DFT results

Compound & Case & Theory & Remark & Infrared intensity I$_⊥$ (per cell, field perpendicular to the surface plane) [km/mol] \\
\hline
α-cristobalite SiO2(101) with 4.9 NH2 per nm² & band of the rock of NH2 bonded to Hf and Si (2 modes per cell) at the reacting site after the step N-H* + Hf(NEtMe)4 → N-Hf(NEtMe)3* + HNEtMe, 1.6 nm² cell & rev-vdW-DF2 & not checked against measurements; one of several forms of this termination; the product may have lower forms; less sure, as it couples to atoms that were held & 3.2 \\
otherwise H-passivated Si(001)-(2×1) surface & band of the antisymmetric deformation of GeH3 bonded to Ge (2 modes per cell) at the reacting site after the step GeH4(g) → GeH3* + H* (at the two atoms of one dimer (bare Ge and bare Ge)), 2.4 nm² surface cell & r2SCAN+rVV10 & not checked against measurements; this method's intensities are noisy on Si and Ge, and weak ones by twofold or more; the product may have lower forms & 2.2 \\